crystal  space group  method  remark  enthalpy of mixing ΔH_mix from the P6/mmm end members HfB2 and ZrB2 [meV per atom]
HfZrB4  Immm  DFT-LDA  doubtful: it includes the strain energy of another functional's geometry  0.927